DFT results

bare rutile TiO2(110), surface Ti atom (bonded to 5 O, and to O of the adsorbate; 1.3 Å below the adsorbate-free surface's top heavy atom) beside reacted MoO2Cl2 (split into ClMoO2 (on O and Ti) and Cl (on Ti)), coverage 0.87 per nm²; r²SCAN+rVV10 (remark: other products may be lower); shortest bond length Ti-O: 1.91 Å; longest bond length Ti-O: 2.00 Å; bond length Ti-O (to the adsorbate): 2.10 Å